DFT results

Compound & Symmetry & Theory & Remark & Electron effective mass [m₀] \\
\hline
MgZn2STeSe & C2 & DFT (LDA) & - & 0.13 \\
rhombohedral In2Al3As4Sb & R3m & DFT-HSE06 & - & 0.08 \\
orthorhombic Bi2OSe2 & Cmc21 & DFT (LDA) & doubtful & 0.27 \\
MgZn2SeTe2 & P3m1 & DFT-r2SCAN & - & 0.16 \\
CsNa4CuO2Se & P4/mmm & mBEEF & - & 0.68 \\
CsHF & C2/m & PBEsol+D4 & doubtful & 0.77 \\
tetragonal lithium orthophosphate & I-42m & DFT-HSE06 & - & 0.61 \\
monoclinic YAgS2 & C2/m & DFT-PBEsol & doubtful & 0.81 \\
monoclinic CsRbLi2Mg2O4 & Cm & DFT-PBEsol & - & 0.39 \\
tetragonal SrAg2Te2 & I4/mmm & DFT-PBEsol & - & 0.20 \\
monoclinic ScGaAl2N4 & Pm & DFT (LDA) & - & 0.28 \\
trigonal LiTlS & P3m1 & DFT-HSE06 & doubtful & 0.47 \\
trigonal SrCa2Sb2 & P-3m1 & DFT-r2SCAN & - & 0.60 \\
tetragonal CsLiCdSe2 & I-4m2 & PBEsol+D3(BJ) & - & 0.18 \\
trigonal InGeSbI6 & P312 & vdW-DF2 & - & 0.45 \\
tetragonal LiSr2AuO4 & P4/mmm & PBEsol+U+D3(BJ) & - & 1.05 \\
rhombohedral YGaO3 & R-3c & DFT-r2SCAN & - & 0.53 \\
ScInS2 & R-3m & DFT-PBEsol & doubtful: the gap is so narrow that the bands may be inverted & 0.94 \\
ScLiSe2 & P-3m1 & DFT-r2SCAN & - & 0.64 \\
cubic CsRb2P & Fm-3m & HSE12s & - & 0.18 \\
Al4PAs3 & Pmm2 & DFT (LDA) & - & 0.37 \\
monoclinic LuNbSe4 & P2/c & BEEF-vdW & - & 1.18 \\
monoclinic Sc7InO12 & Pm & vdW-DF2 & - & 1.69 \\
rhombohedral Mg2YBiO6 & R3 & vdW-DF3-opt2 & - & 0.47 \\
monoclinic Sc4GeO8 & C2/m & DFT-r2SCAN & - & 0.95 \\
orthorhombic ordered Ga0.5Al0.5Sb & Pmm2 & MGGAC & doubtful & 0.18 \\
Mg3BeN2O & P4/mmm & DFT-PBEsol & - & 0.24 \\
Hf3S5Se & Cm & r2SCAN+D3(BJ) & doubtful & 0.60 \\
trigonal BaBi2O6 & P-31m & HLE17 & - & 0.63 \\
SnPbCl2I2 & P-1 & r2SCAN+rVV10 & - & 0.44 \\
CsKCdO2 & C2/m & WC & - & 0.29 \\
orthorhombic Cd2HgZnSe4 & Pmm2 & OFR2 & - & 0.05 \\